Within HISS, a regular Si atom (as a self-trapping site) near the interface of HfO2/SiO2 on Si(110) (0.2 Å into the amorphous HfO2 from interface 3, the second interface of SiO2 with HfO2, at a site bonded to 4 O, Fermi level at the VBM of Si) (remark: one site in one model; not checked against measurements) is found to have a formation energy from the neutral site as built (charge 0) of 0.00 eV.